{"formula": "Sr3Al2O6", "sg": "C2/c", "xc": "r²SCAN", "shear modulus μ [GPa]": 42, "tensile modulus [GPa]": 105}
{"formula": "HeLu2Hf2O7", "sg": "Fd-3m", "xc": "r²SCAN", "shear modulus μ [GPa]": 102, "tensile modulus [GPa]": 259}
{"formula": "tetragonal Sc₄SbTe₃", "sg": "I4/mmm, no. 139", "xc": "r²SCAN+rVV10", "shear modulus μ [GPa]": 37, "tensile modulus [GPa]": 95}
{"formula": "Zr5C4O", "sg": "R-3m", "xc": "r²SCAN", "shear modulus μ [GPa]": 154, "tensile modulus [GPa]": 375}
{"formula": "Er5P4Se", "sg": "R-3m", "xc": "r²SCAN", "shear modulus μ [GPa]": 66, "tensile modulus [GPa]": 161}
{"formula": "monoclinic Bi₂P₄O₁₃", "sg": "C2/c, no. 15", "xc": "r²SCAN+rVV10", "shear modulus μ [GPa]": 39, "tensile modulus [GPa]": 95}
{"formula": "orthorhombic Ru₅Sc₆", "sg": "Immm, no. 71", "xc": "r²SCAN", "shear modulus μ [GPa]": 37, "tensile modulus [GPa]": 101}
{"formula": "orthorhombic Sn₂AgSe₃", "sg": "Immm, no. 71", "xc": "r²SCAN+rVV10", "shear modulus μ [GPa]": 24, "tensile modulus [GPa]": 65}
{"formula": "TiNiP2", "sg": "Pnma", "xc": "r²SCAN", "shear modulus μ [GPa]": 95, "tensile modulus [GPa]": 237}
{"formula": "monoclinic ZnNa₂P₂O₇", "sg": "P2₁/c, no. 14", "xc": "r²SCAN", "shear modulus μ [GPa]": 13, "tensile modulus [GPa]": 33}
{"formula": "orthorhombic Mo₇RuS₁₆", "sg": "Amm2, no. 38", "xc": "r²SCAN+rVV10", "shear modulus μ [GPa]": 36, "tensile modulus [GPa]": 88}
{"formula": "rhombohedral SnInRh₃Se₂", "sg": "R3̄m, no. 166", "xc": "r²SCAN+rVV10", "shear modulus μ [GPa]": 58, "tensile modulus [GPa]": 149}
{"formula": "triclinic SnCdAg₂Te₃S", "sg": "P1, no. 1", "xc": "r²SCAN+rVV10", "shear modulus μ [GPa]": 13, "tensile modulus [GPa]": 35}
{"formula": "tetragonal SnHgNa₂S₄", "sg": "I4̄, no. 82", "xc": "r²SCAN+rVV10", "shear modulus μ [GPa]": 7, "tensile modulus [GPa]": 18}
{"formula": "La4Ge3Sb", "sg": "Cmmm", "xc": "r²SCAN", "shear modulus μ [GPa]": 18, "tensile modulus [GPa]": 49}
{"formula": "rhombohedral Rh₃Mg₂Si", "sg": "R3̄m, no. 166", "xc": "r²SCAN", "shear modulus μ [GPa]": 68, "tensile modulus [GPa]": 178}
{"formula": "Gd2AuGe", "sg": "Amm2", "xc": "r²SCAN", "shear modulus μ [GPa]": 40, "tensile modulus [GPa]": 102}
{"formula": "cubic In₄As₃P", "sg": "P4̄3m, no. 215", "xc": "r²SCAN+rVV10", "shear modulus μ [GPa]": 30, "tensile modulus [GPa]": 77}
{"formula": "pyrochlore iridate Ir₂Y₂O₇", "xc": "r²SCAN+rVV10", "shear modulus μ [GPa]": 94, "tensile modulus [GPa]": 247}
{"formula": "triclinic PtHf₁₅C₈N₈", "sg": "P1, no. 1", "xc": "GGA-PBEsol", "shear modulus μ [GPa]": 167, "tensile modulus [GPa]": 410}
{"formula": "orthorhombic NiZr₃C", "sg": "Cmcm, no. 63", "xc": "r²SCAN", "shear modulus μ [GPa]": 76, "tensile modulus [GPa]": 194}
{"formula": "orthorhombic InBaP", "sg": "Pnma, no. 62", "xc": "r²SCAN", "shear modulus μ [GPa]": 27, "tensile modulus [GPa]": 66}
{"formula": "NbBe16Sn7Ge8As32", "sg": "P-4", "xc": "r²SCAN", "shear modulus μ [GPa]": 48, "tensile modulus [GPa]": 119}
{"formula": "tetragonal SnSi₃", "sg": "P4̄m2, no. 115", "xc": "r²SCAN+rVV10", "shear modulus μ [GPa]": 52, "tensile modulus [GPa]": 128}